Task: estimate the PBEsol+SOC result for WNi₇ (Fm-3m, No. 225).
Answer: net spin moment 0.07 μB per atom

Task: estimate the Stillinger-Weber (force field) result for ordered ZnSe₀.₂Te₀.₈ (I-4, No. 82).
Answer: arithmetic mean of the Voigt and Reuss shear moduli 24.60 GPa, VRH Young's modulus 65.16 GPa, elastic constant C11 92.36 GPa, elastic constant C12 46.55 GPa, elastic constant C13 48.12 GPa and elastic constant C33 86.32 GPa

Task: estimate the SevenNet-0 (machine-learned potential) result for AcMnTeO₆ (P-31m, No. 162) (remark: not the ground state).
Answer: polycrystalline transverse sound velocity 2.152 km/s and Debye temperature from elastic constants 292.5 K

Task: estimate the r²SCAN+D3(BJ) result for PtSSe (R-3m, No. 166) (R-3m order with 25% unlike pairs).
Answer: lattice constant a 3.623 angstrom, cell length c 32.04 angstrom, mass density 8.372 g/cc and ⟨d_NN⟩ 2.436 angstrom

Q: What does HISS give for Fe₂NiB₃ (R32, No. 155)?
A: The theoretical energy band gap is 0.00 eV.

Task: estimate the MS-B86bl result for SrSnZr₂O₆ (R3, No. 146) (at 16 GPa).
Answer: theoretical minimum direct energy gap 2.957 eV

Task: estimate the r²SCAN+rVV10 result for hafnium(IV) telluride (P6₃mc, No. 186).
Answer: formation energy -0.97 eV per atom

Task: estimate the DFT-r2SCAN result for ScCu7O12 (Im-3) (on the lattice of YCu7O12).
Answer: ⟨d_NN⟩ 1.919 angstrom and average Sc-site bond length (12 nearest neighbors) 2.506 angstrom

Q: What does HISS give for scandium dioxide (P4₂/mnm, No. 136)?
A: The DOS near E_F (about ±0.2 eV) is 0.807 states/eV per atom and the relative energy E_rel (reference: C2/m structure) is 811.2 meV/atom.

Task: estimate the DFT-r2SCAN result for Ir₈Ni (I4/mmm, No. 139) (+1% biaxial strain in the (110) plane).
Answer: lattice constant a 8.111 angstrom, cell length c 3.863 angstrom, mass density 20.87 g/cc, ⟨d_NN⟩ 2.697 angstrom, min. Ir–1NN distance 2.695 angstrom and longest center-to-vertex distance in the Ir coordination polyhedron 2.741 angstrom

Task: estimate the MS2 result for FeCoPtPd (Pmmm) (remark: doubtful: it includes the strain energy of another functional's geometry).
Answer: formation energy -0.21 eV per atom

Q: What does WC give for zinc tungsten oxide (P2/c, No. 13) (on the lattice of MnWO4)?
A: The average electron effective mass is 1.45 m₀.

Task: estimate the DFT-r2SCAN result for ordered Sc₀.₂In₀.₆Al₀.₂N (R3m, No. 160).
Answer: B_0 151 GPa

Q: What does DFT (LDA) give for Pt₂RuNiSi₄ (Pm, No. 6) (remark: doubtful: it includes the strain energy of another functional's geometry)?
A: The formation energy is -0.68 eV per atom.

Q: What does DFT-PBEsol give for VReFe₄ (F-43m, No. 216)?
A: The net spin moment is 0.58 μB per atom.

Task: estimate the r²SCANh result for Ca₂AlNbO₆ (Fm-3m, No. 225) (on the lattice of Sr2AlNbO6).
Answer: theoretical energy band gap 4.27 eV